DFT results

* SiHI2–H bond-breaking step SiH2I2* → SiHI2* + H* on Si-terminated CoSi2(111) with 6.3 CH2CHCH2 nm⁻² preadsorbed, 1.12 nm² surface supercell: rev-vdW-DF2 (remark: the surface itself rearranges; the layer rearranges into a higher form than its reference, and a lower one may exist; the search may have missed a lower arrangement of the layer; the barrier may be too low, as DFT didn't follow the whole path) silicon-hydrogen distance in the activated complex (bond being broken) 2.03 Å, imaginary frequency of the transition state (magnitude, rigid slab) 670 cm-1, net Bader charge of the adsorbate at the transition state -0.38 e, ZPE correction to the forward barrier -0.11 eV
* H loss from SiHI2* to give SiI2* and H* on the Si-terminated (110) facet of Mo3Si already carrying 4.4 Cl adatoms per nm², 1.35 nm² surface supercell: rev-vdW-DF2 silicon-hydrogen distance in the activated complex (bond being broken) 2.47 Å, imaginary frequency of the transition state (magnitude, rigid slab) 416 cm-1, net Bader charge of the adsorbate at the transition state -0.51 e, ZPE correction to the forward barrier -0.06 eV
* elementary step Si2H6* → SiH3SiH2* + H* on the F-precovered (10.1 per nm²) Si-terminated RhSi(011) surface of MnP type, axes b < a < c, 1.58 nm² surface supercell: rev-vdW-DF2 (remark: the layer has a lower arrangement that the search missed; the surface itself rearranges; the layer rearranges into a lower form than its reference; may include a further rebuilding of the surface; the barrier may be too low, as DFT didn't follow the whole path) silicon-hydrogen distance in the activated complex (bond being broken) 1.76 Å, imaginary frequency of the transition state (magnitude, rigid slab) 85 cm-1, net Bader charge of the adsorbate at the transition state 0.28 e, ZPE correction to the forward barrier -0.04 eV
* SiH3SiH2SiH2–H bond-breaking step Si3H8* → SiH3SiH2SiH2* + H* on Si-terminated NbSi2(10-12) with 7.8 CH3 nm⁻² preadsorbed, 1.53 nm² surface supercell: rev-vdW-DF2 (remark: the surface itself rearranges; may include a further rebuilding of the surface; getting through the layer probably has a higher barrier) silicon-hydrogen distance in the activated complex (bond being broken) 2.05 Å, imaginary frequency of the transition state (magnitude, rigid slab) 316 cm-1, net Bader charge of the adsorbate at the transition state -0.62 e, ZPE correction to the forward barrier -0.06 eV
* the reaction SiHOC(CH3)(CHC(CH3)(O))* → SiOC(CH3)(CHC(CH3)(O))* + H* on Pt(111): rev-vdW-DF2 silicon-hydrogen distance in the activated complex (bond being broken) 1.64 Å, imaginary frequency of the transition state (magnitude, rigid slab) 321 cm-1, net Bader charge of the adsorbate at the transition state 1.06 e, ZPE correction to the forward barrier -0.09 eV
* H loss from Si2H6* to give SiH3SiH2* and H* on the Si-terminated (111) facet of NiSi2 already carrying 15.6 Ni adatoms per nm², 1.15 nm² surface supercell: rev-vdW-DF2 (remark: the surface itself rearranges) silicon-hydrogen distance in the activated complex (bond being broken) 3.27 Å, imaginary frequency of the transition state (magnitude, rigid slab) 426 cm-1, net Bader charge of the adsorbate at the transition state 0.17 e, ZPE correction to the forward barrier -0.11 eV
* dissociation of SiHCl3* into SiCl3* and H* on the Si-terminated (112) surface of tetragonal WSi2 precovered with 14.5 Si/nm², 1.24 nm² surface supercell: rev-vdW-DF2 (remark: the search may have missed a lower arrangement of the layer) silicon-hydrogen distance in the activated complex (bond being broken) 1.53 Å, imaginary frequency of the transition state (magnitude, rigid slab) 121 cm-1, net Bader charge of the adsorbate at the transition state -0.23 e, ZPE correction to the forward barrier -0.05 eV
* H elimination from adsorbed Si3H8 to adsorbed SiH3SiH2SiH2 on Si-terminated PtSi(011) (lattice axes b < a < c) carrying 5.1 F/nm², 1.58 nm² surface supercell: rev-vdW-DF2 silicon-hydrogen distance in the activated complex (bond being broken) 2.01 Å, imaginary frequency of the transition state (magnitude, rigid slab) 308 cm-1, net Bader charge of the adsorbate at the transition state 0.47 e, ZPE correction to the forward barrier -0.05 eV
* cyclo[CH(SiH3)CHCHCHCH]* → cyclo[CH(SiH2)CHCHCHCH]* + H* on the Si-terminated ZrSi2(021) surface (axes c < a < b): rev-vdW-DF2 (remark: the barrier may be too low, as DFT didn't follow the whole path) silicon-hydrogen distance in the activated complex (bond being broken) 1.90 Å, imaginary frequency of the transition state (magnitude, rigid slab) 175 cm-1, net Bader charge of the adsorbate at the transition state -1.74 e, ZPE correction to the forward barrier -0.08 eV
* Si3H8* → SiH3SiH2SiH2* + H* on tetragonal MoSi2(112), Si-terminated, 2.4 (CH3)3CN nm⁻² precoverage, 1.65 nm² surface supercell: rev-vdW-DF2 silicon-hydrogen distance in the activated complex (bond being broken) 1.64 Å, imaginary frequency of the transition state (magnitude, rigid slab) 206 cm-1, net Bader charge of the adsorbate at the transition state -0.28 e, ZPE correction to the forward barrier -0.06 eV